Simulation summary

[GGA-PBEsol] MoW2Ta3 (Pm, No. 6), neutral tantalum vacancy (V_Ta) (next to 5 Ta and 3 W), supercell of 36 atoms: mean density of states in a window of roughly ±0.4 eV centred on EF = 0.747 states/eV per atom